Formula  Symmetry  Case  Method  Remark  Result
Rb2K4SbBi  P-6m2  Sr replacing Rb (SrRb) (next to 3 Bi and 6 K), 12.5% Sr doping  HSE03  doubtful  net spin moment of the cell 0.990 μB
Mn2Li4Br7Cl  P1  near pair  mBEEF  -  net spin moment of the cell 20 μB; largest spin moment on one atom 4.569 μB
fergusonite LaNbO4  C2/c  Ir substituting for Nb, 1 in 4  TASK  -  net spin moment of the cell 2.002 μB; largest spin moment on one atom 1.188 μB
TiSn3S8  P3m1  As substituting for S (site 6 of 8), 1 in 24  LDA  doubtful: the moment doesn't fit the electron count, so bands are partly filled on this k-mesh  net spin moment of the cell 0.749 μB; largest spin moment on one atom 0.269 μB
ReRbO4  I4_1/a  Mo replacing Re (MoRe), on 1 of 8 sublattice sites  HLE16  -  net spin moment of the cell 1.052 μB; largest spin moment on one atom 0.356 μB
FeGe3  P-1  neutral vacancy on the Ge sublattice (VGe) (site 2 of 3), 32-atom host supercell  r2SCAN+rVV10  doubtful: the moment doesn't fit the electron count, so bands are partly filled on this k-mesh  net spin moment of the cell 1.2 μB; largest spin moment on one atom 1.768 μB
LuKO2  R-3m  neutral vacancy on the Lu sublattice (VLu), 28-atom host supercell  PBEsol+SOC  -  net spin moment of the cell 2.924 μB; largest spin moment on one atom 0.232 μB; largest orbital moment on one atom, in size 0.051 μB
LaFe3B4O12  R32  S substituting for O (site 3 of 3), 8.33% S  PBEsol+SOC  not the ground state  net spin moment of the cell 14.98 μB; largest spin moment on one atom 4.037 μB; largest orbital moment on one atom, in size 0.024 μB
CuF3  -  Br substituting for F in a sheet, 1 in 24  MS1  -  net spin moment of the cell 16 μB; largest spin moment on one atom 1.172 μB
RuLaBa2O6  P-1  Ir replacing Ru (IrRu), on 1 of 4 sublattice sites  PBEsol  not the ground state; doubtful: the moment doesn't fit the electron count, so bands are partly filled on this k-mesh  net spin moment of the cell 6.779 μB; largest spin moment on one atom 1.617 μB
NiMnCa3O6  R-3c  Zn replacing Mn (ZnMn), on 1 of 4 sublattice sites  PBEsol  not the ground state; doubtful: the moment doesn't fit the electron count, so bands are partly filled on this k-mesh  net spin moment of the cell 17.77 μB; largest spin moment on one atom 2.381 μB
Zn5CdS3Se3  R3  neutral vacancy on the Zn sublattice (VZn) (site 2 of 3), 24-atom host supercell  TASK  doubtful  net spin moment of the cell 0.295 μB; largest spin moment on one atom 0.048 μB